Simulation summary

[r2SCAN+rVV10] GeBrF (Pna2_1): E_form = -1.4 eV atom⁻¹
[r2SCAN meta-GGA] Mo2ReAlSi5 (Fmm2): theoretical density = 7.52 g/cm³, decomposition energy (negative if stable) = 17 meV/atom, crystal binding energy relative to isolated atoms = 5.55 eV atom⁻¹, N(E_F) = 0.07 per eV per atom